Computed values

## monoclinic HfO2 (P21/c), Mg on Hf's site next to Zr on Hf's site, charge -1, spin 1/2, about C1 symmetry, nucleus: Zr with 7 O at 1.97 to 2.32 Å, part of the defect, 4.33 Å from the atom with the most spin
PBEsol on HSE06 geometries results
remark: this charge is never the stable one; the isotropic part is numerically unsure by about 3 MHz; the isotropic part lacks core polarization
⁹¹Zr isotropic hyperfine coupling constant: -0.36 MHz